{"formula": "CdIn2", "sg": "#225", "xc": "DFT-r2SCAN", "intraband plasma frequency ω_p (isotropic average) [eV]": 7.984, "bulk resistivity × MFP, directional mean [10⁻¹⁶ Ω m²]": 10.23, "Poisson's ratio ν_H in the Hill approximation": 0.429, "longitudinal acoustic velocity (polycrystalline average) [km/s]": 2.657, "shear sound speed (polycrystalline) [km/s]": 0.939, "Θ_D (elastic) [K]": 105.8}
{"formula": "MgO", "sg": "Fm-3m", "case": "+4.5% shear strain between [110] and [001]", "observed": "unstrained MgO (rock-salt, Fm-3m): band gap 7.8 eV (approximate)", "xc": "GW (G₀W₀@PBE)", "calculated direct gap E_g,dir [eV]": 6.961}